Computed values

amorphous SiO₂ with a surface Si-CH₃ density of 4.1 nm⁻², etch step (*O)3Si(CH3) + HF(g) + H2O(g) → (*O)2SiF(CH3) + *OH + H2O(g) (HF breaking the Si-O back bond, with H2O as the proton's relay), Si site with initial Si-O bond lengths of 1.61, 1.64 and 1.66 Å and Si-C of 1.84 Å, cleavage of the 1.66 Å bond, 1.45 nm² surface cell by r2SCAN+rVV10 (remark: not checked against measurements; may include the release of crowding strain; one patch of a glass that a learned potential made; one site of one small amorphous model) -> net energy change from isolated reactants to isolated products -1.64 eV, final-state energy relative to the separated reactants (products still adsorbed) -2.34 eV
gaseous NbO⁺, triplet, cation of: niobium monoxide by ωB97X-D3(BJ) -> distance between Nb and O 1.636 Å
an isolated pair of neutral Ne and W atoms, lowest electronic state found, classical scattering by the repulsive part of the potential, by centre-of-mass energy by scalar-relativistic MP2 (remark: not checked against measurements) -> cross section for momentum transfer at an energy of 100 eV 3.27 Å², cross section for momentum transfer at an energy of 300 eV 1.94 Å², cross section for momentum transfer at an energy of 1000 eV 1.03 Å², cross section for momentum transfer at an energy of 3000 eV 0.513 Å²
Li adatom on Li-terminated L12 Al3Li(100), as-cleaved surface cell kept, top atoms shifted to the lowest minimum found by r2SCAN + transition-state theory with r2SCAN vibrations (remark: this method missed its lab check on pure metals' adatoms; this form of the face wouldn't be stable in equilibrium) -> base-10 logarithm of the defect diffusion coefficient (cm²/s) at 300 °C -3.6, common logarithm of the surface mass-transport product δD (cm³/s) in stoichiometric material at 100 °C -14.7, common logarithm of the surface mass-transport product δD (cm³/s) in stoichiometric material at 300 °C -13.1, common logarithm of the surface mass-transport product δD (cm³/s) in stoichiometric material at 400 °C -12.6